Computed values

## hydroxylated (-111) surface of monoclinic HfO2 with 2.3 terminal and 2.3 bridging OH groups per nm², surface Hf atom (bonded to 6 O and H; 1.7 Å below the adsorbate-free surface's top heavy atom) beside intact adsorbed Hf(NEt2)4, coverage 0.57 per nm²
HSE06 ΔSCF on r²SCAN+rVV10 geometries results
remark: its lab check passed, but had no case like this; at best metastable, as a reacted form is lower; less sure, as electrons probably drifted into a level that the hole pulls down; less sure for a transition metal in a compound
ΔBE(Hf 4f7/2) vs. the substrate peak: 0.14 eV

## α-cristobalite SiO2(101) with 4.9 single silanols per nm², Hf atom (in Cl2Hf; bonded to 2 Cl, and to 2 O of the surface) of the adsorbed product of the step O-HfCl3* + H → O-HfCl2* + HCl (earlier: HfCl4 binds at O-H and loses Cl as HCl), coverage 0.61 per nm²
HSE06 ΔSCF on r²SCAN+rVV10 geometries results
remark: not checked against measurements; the product may have lower forms; about the mean of a spin-split line; less sure for a transition metal in a compound
Hf 4f7/2 binding energy shift relative to Hf bonded to 4 Cl in gas-phase HfCl4: -2.12 eV